DFT results

formula & space group & case & method & remark & result \\
\hline
CsHoCdTe3 & No. 63 & at 300 K & r2SCAN+rVV10 & - & κph ∥ a 1.6 W/mK; κL,b 0.46 W/mK; c-axis lattice thermal conductivity 1.2 W/mK \\
W2Te3Se & Pm & at 600 K & r2SCAN+rVV10 & metallic, and in good metals electrons carry most of the heat; the lattice part leaves out scattering by electrons, so may be too high & κph 4.0 W/mK; lattice thermal conductivity without isotope scattering 4.0 W/mK; κph with boundary scattering for 100 nm grains 2.8 W/mK; lattice thermal diffusivity 2.5 mm²/s; ρc_v 1.60 MJ/(m³ K); heat-capacity-weighted anharmonic phonon linewidth as a percentage of frequency 1.4 \\